HgZnCdSe3 in Cc, -1% uniaxial strain along [010] by PET-OMat-S (machine-learned potential) -> energy relative to the unstrained cell 0.423 meV/atom, uniaxial stress, positive in tension -0.501 GPa
Cs5K3S2Se2 in Cm, No. 8, uniaxial strain ε = -1.2% along [100] by GGA-PBEsol -> energy relative to the unstrained cell 0.249 meV/atom, uniaxial stress, positive in tension -0.161 GPa
SiP (silicon phosphide) in R-3m, No. 166, +2% isotropic strain within the (0001) plane by BLYP+D3 -> energy relative to the unstrained cell 9.515 meV/atom, mean in-plane stress, positive in tension 3.332 GPa
Sc2FeRuIn2 in Amm2, No. 38, uniaxial strain ε = +2.4% along [100] by MACE-MPA-0 (machine-learned potential) -> energy relative to the unstrained cell 4.427 meV/atom, uniaxial stress, positive in tension 3.280 GPa
NaBO2 (sodium metaborate) in Cmc21, No. 36, uniaxial strain ε = +1.5% along [010] by PET-OMat-S+D3(BJ) (machine-learned potential) (remark: doubtful: it relaxed to a cell whose proportions differ from the given one's by over 8%) -> energy relative to the unstrained cell 0.638 meV/atom, uniaxial stress, positive in tension 1.241 GPa
chalcostibite CuSbS2 in Pnma, -1.6% biaxial strain in the (001) plane by WC -> energy relative to the unstrained cell 3.354 meV/atom, mean in-plane stress, positive in tension -1.682 GPa
ilmenite-type magnesium metagermanate, biaxially strained by +3% in the (10-10) plane, cell otherwise fixed by MACE-MPA-0+D3(BJ) (machine-learned potential) -> energy relative to the unstrained cell 20.39 meV/atom, mean in-plane stress, positive in tension 10.26 GPa
B4 magnesium selenide, -1.2% isotropic strain within the (10-10) plane by SOGGA11 -> energy relative to the unstrained cell 1.399 meV/atom, mean in-plane stress, positive in tension -0.610 GPa
B4PAsSb2 in I-42m, +3% biaxial strain in the (001) plane by r²SCAN -> energy relative to the unstrained cell 21.78 meV/atom, mean in-plane stress, positive in tension 7.303 GPa
InGaSSe in P63mc, No. 186, shear strain of +2.25% between the [1-100] and [0001] directions by rVV10 -> energy relative to the unstrained cell 0.313 meV/atom, shear stress 0.165 GPa
bismuthinite (bismuth(III) sulfide), under uniaxial strain of -2.4% in the [001] direction, other dimensions fixed by DFT-LDA -> energy relative to the unstrained cell 3.535 meV/atom, uniaxial stress, positive in tension -2.015 GPa
MoN (molybdenum mononitride) in P63/mmc, No. 194, under uniaxial strain of +1% in the [0001] direction, other dimensions fixed by MACE-MPA-0 (machine-learned potential) -> energy relative to the unstrained cell 2.638 meV/atom, uniaxial stress, positive in tension 8.387 GPa
NaIn2GaI4 in P2/m, -0.75% uniaxial strain along [001] by rev-vdW-DF2 -> energy relative to the unstrained cell 0.092 meV/atom, uniaxial stress, positive in tension -0.095 GPa
wurtzite beryllia, uniaxial strain ε = -1% along [1-100] by Tersoff (force field) -> energy relative to the unstrained cell 1.022 meV/atom, uniaxial stress, positive in tension -4.447 GPa
kesterite CZTSe, shear strain of +1.5% between the [110] and [001] directions by r²SCAN -> energy relative to the unstrained cell 0.609 meV/atom, shear stress 0.564 GPa
Ga2Sb in P63/mmc, No. 194, uniaxial strain ε = +2.4% along [0001] by HSE (remark: doubtful) -> energy relative to the unstrained cell 4.175 meV/atom
InGa2TeSe2 in P3m1, No. 156, +3.6% isotropic strain within the (0001) plane by MACE-MPA-0+D3(BJ) (machine-learned potential) -> energy relative to the unstrained cell 18.26 meV/atom, mean in-plane stress, positive in tension 2.761 GPa
monoclinic hafnia in P21/c, No. 14, shear strain of +1.12% between the [001] and [010] directions by r²SCAN -> energy relative to the unstrained cell 0.457 meV/atom, shear stress 1.132 GPa
YSeO3F in P21/m, No. 11, uniaxial strain ε = -1.5% along [100] by r²SCAN -> energy relative to the unstrained cell 1.878 meV/atom, uniaxial stress, positive in tension -2.402 GPa
Al3PSb2 in P3m1, No. 156, under uniaxial strain of +1.6% in the [0001] direction, other dimensions fixed by r²SCAN -> energy relative to the unstrained cell 2.730 meV/atom, uniaxial stress, positive in tension 2.053 GPa
HfTi3Si2C6 in P3m1, No. 156, -1.5% isotropic strain within the (0001) plane by DFT-LDA -> energy relative to the unstrained cell 6.100 meV/atom, mean in-plane stress, positive in tension -5.322 GPa
ordered HgS0.5Te0.5 in P-4m2, No. 115, biaxially strained by +3% in the (001) plane, cell otherwise fixed by SCAN+rVV10 -> energy relative to the unstrained cell 17.45 meV/atom, mean in-plane stress, positive in tension 2.859 GPa
PbSnTe2 in R3m, +2.4% uniaxial strain along [1-100], other dimensions held by optB88-vdW -> energy relative to the unstrained cell 3.079 meV/atom, uniaxial stress, positive in tension 1.158 GPa
Ti3Mg2 in R-3m, No. 166, biaxially strained by -2.4% in the (0001) plane, cell otherwise fixed by MACE-MPA-0 (machine-learned potential) -> energy relative to the unstrained cell 10.90 meV/atom, mean in-plane stress, positive in tension -4.156 GPa